Computed values

Fm-3m Al(110) on Ia-3 Gd2O3(110) by r²SCAN+rVV10 with HSE06 band edges (remark: this method failed a lab check: a barrier's change between two metals on one substrate; 4f levels left out) → φBn 0.692 eV, φBp 4.70 eV